DFT results

At the PET-MAD-S 1.6 (machine-learned potential) level, Lu4N2S2Se in C2/m shows a volume per atom of 20.3 Å³/atom. According to PBEsol+D3(BJ), MgGa2Se4 in P-42m has an electron band mass of 0.17 mₑ. According to MACE-MPA-0 (machine-learned potential), Rh2AlSi2 in P-3m1 (constrained to the Ni2AlSi2 lattice) has a lowest zone-center optical phonon frequency (negative if imaginary) of 172.7 1/cm. At the r2SCAN level, BaMg3 in Pmmm (remark: doubtful) shows a Fermi-surface average of vF of 5.058 10⁵ m/s. According to PBEsol, ZnAu2Al in P4/mmm has a lowest zone-center optical phonon frequency (negative if imaginary) of 46.50 1/cm. At the PBEsol level, Hf3Ag2AuZn6 in Immm shows an average nearest-neighbor distance around Au (CN = 8) of 2.733 Å. According to rVV10, Zr3S5Te in P3m1 ([11-20] axis strained by +3%, remaining dimensions unchanged) (remark: without LO-TO splitting) has a highest phonon wavenumber at q = 0 (without LO–TO splitting) of 311 1/cm. According to HSE06, ZrTiLiIn in P4mm (remark: doubtful: it includes the strain energy of another functional's geometry) has a formation enthalpy of 0.05 eV/atom.